Calculated properties

Formula & Symmetry & System & Functional & Remark & Result \\
\hline
monoclinic ordered MgGeAs$_{1.5}$P$_{0.5}$ & C2, #5 & CB electrons & HSE06+SOC & - & thermoelectric power at 900 K and a carrier density of 1e+18 cm⁻³ -688 μV K⁻¹; thermoelectric power at 900 K and a carrier density of 1e+19 cm⁻³ -492 μV K⁻¹; thermoelectric power at 900 K and a carrier density of 1e+20 cm⁻³ -307 μV K⁻¹; thermoelectric power at 900 K and a carrier density of 1e+21 cm⁻³ -145 μV K⁻¹ \\
CuZrTiO5 & P212121 & - & DFT-r2SCAN & - & Δa/a (%) per 1% ΔV/V 0.22; Δb/b (%) per 1% ΔV/V 0.31; percentage change in lattice constant c for a volume change of 1% 0.48 \\
orthorhombic Ge$_2$SiS$_6$ & Ibam, #72 & CB electrons & HSE06+SOC & - & thermoelectric power at 900 K and a carrier density of 1e+18 cm⁻³ -694 μV K⁻¹; thermoelectric power at 900 K and a carrier density of 1e+19 cm⁻³ -495 μV K⁻¹; thermoelectric power at 900 K and a carrier density of 1e+20 cm⁻³ -299 μV K⁻¹; thermoelectric power at 900 K and a carrier density of 1e+21 cm⁻³ -119 μV K⁻¹ \\
trigonal LaCrSeO$_6$ & P-31c, #163 & temperature: 300 K & r2SCAN+U & - & lattice thermal conductivity along the a axis within a single 100 nm grain 6.1 W/(m K); grain-interior phonon thermal conductivity parallel to b at 100 nm grain size 6.1 W/(m K); lattice thermal conductivity along the c axis within a single 100 nm grain 4.0 W/(m K) \\
alpha-NaFeO2-type KBiSe$_2$ & - & temperature: 300 K & r2SCAN+rVV10 & - & upper cut-off frequency enclosing 50% of the integrated spectral thermal conductivity κ(ω) 51 cm^-1; upper cut-off frequency enclosing 90% of the integrated spectral thermal conductivity κ(ω) 123 cm^-1 \\
monoclinic Zn$_3$Mo$_2$O$_9$ & P2$_1$/m, #11 & - & DFT-r2SCAN & - & mean vibrational wavenumber of the Zn sublattice 174 cm^-1; mean vibrational wavenumber of the Mo sublattice 301 cm^-1; mean vibrational wavenumber of the O sublattice 430 cm^-1 \\
Na3BiO3 & I-43m & electrons & r2SCAN+SOC & The electrons are so heavy that they may hop rather than move in bands, which the calculation assumes & thermoelectric power at room temperature and a carrier density of 1e+18 cm⁻³ -729 μV K⁻¹; thermoelectric power at room temperature and a carrier density of 1e+19 cm⁻³ -531 μV K⁻¹; thermoelectric power at room temperature and a carrier density of 1e+20 cm⁻³ -332 μV K⁻¹; thermoelectric power at room temperature and a carrier density of 1e+21 cm⁻³ -124 μV K⁻¹ \\
cubic ordered Ga$_{0.875}$Al$_{0.125}$P & F-43m, #216 & - & DFT-r2SCAN & signs depend on the cell's orientation & piezoelectric stress coefficient e$_{14}$ 0.12 C/m² \\
Y6NiBr10 & P-1 & electrons & HSE06+SOC & - & thermoelectric power at 900 K and a carrier density of 1e+18 cm⁻³ -423 μV K⁻¹; thermoelectric power at 900 K and a carrier density of 1e+19 cm⁻³ -483 μV K⁻¹; thermoelectric power at 900 K and a carrier density of 1e+20 cm⁻³ -300 μV K⁻¹; thermoelectric power at 900 K and a carrier density of 1e+21 cm⁻³ -112 μV K⁻¹ \\
Ga8O5(BO4)(BO3)3 & Cm & - & DFT-r2SCAN & signs depend on the cell's orientation & piezoelectric stress coefficient e$_{31}$ 0.00 C/m²; piezoelectric stress coefficient e$_{32}$ -0.02 C/m²; piezoelectric stress coefficient e$_{33}$ -0.11 C/m²; piezoelectric stress coefficient e$_{35}$ 0.24 C/m² \\
orthorhombic Sr$_2$BiAlSe$_5$ & Cmc2$_1$, #36 & temperature: 300 K & r2SCAN+rVV10 & - & lattice thermal conductivity along the a axis within a single 100 nm grain 1.9 W/(m K); grain-interior phonon thermal conductivity parallel to b at 100 nm grain size 0.58 W/(m K); lattice thermal conductivity along the c axis within a single 100 nm grain 0.71 W/(m K) \\
BaCaSnSb2 & Cmc21 & - & r2SCAN+rVV10 & - & F$_{vib}$(50 K) 16 meV/atom; F$_{vib}$(100 K) 8 meV/atom; F$_{vib}$(200 K) -24 meV/atom; F$_{vib}$(298 K) -67 meV/atom; F$_{vib}$(600 K) -245 meV/atom; F$_{vib}$(1000 K) -541 meV/atom \\
trigonal Zn$_4$MnO$_5$ & P3m1, #156 & - & r2SCAN+U & - & mean vibrational wavenumber of the Zn sublattice 183 cm^-1; mean vibrational wavenumber of the Mn sublattice 197 cm^-1; mean vibrational wavenumber of the O sublattice 441 cm^-1 \\
rhombohedral bismuth scandium oxide (BiScO$_3$) & R3m, #160 & - & DFT-r2SCAN & - & Raman shift of the strongest line 236 cm^-1; area fraction of the most intense Raman line in per cent 31; Raman scattering efficiency of the most intense mode 500 ×10⁻⁹ per cm per sr; total Raman efficiency S$_{tot}$ 1600 ×10⁻⁹ per cm per sr; Tr(ε$_∞$)/3 4.79 \\
Sr3Sc2TeO9 & P-3m1 & electrons & r2SCAN+SOC & - & thermoelectric power at 600 K and a carrier density of 1e+18 cm⁻³ -727 μV K⁻¹; thermoelectric power at 600 K and a carrier density of 1e+19 cm⁻³ -529 μV K⁻¹; thermoelectric power at 600 K and a carrier density of 1e+20 cm⁻³ -335 μV K⁻¹; thermoelectric power at 600 K and a carrier density of 1e+21 cm⁻³ -154 μV K⁻¹ \\
orthorhombic La$_2$RhN$_3$ & Immm, #71 & - & DFT-r2SCAN & - & critical temperature T$_c$ (Coulomb pseudopotential μ* = 0.10) 0.00 K; critical temperature T$_c$ (Coulomb pseudopotential μ* = 0.16) 0.00 K \\